Crystal  Space group  System  Method  Remark  Substitution energy [eV]
VSe2  -  Al substituting for V in a sheet, under +1.6% of biaxial strain in its plane, 1 in 12  PBEsol  not the ground state  0.73
LiF  Fm-3m  Ag substituting for Li, 1 in 16  PBEsol  -  5.59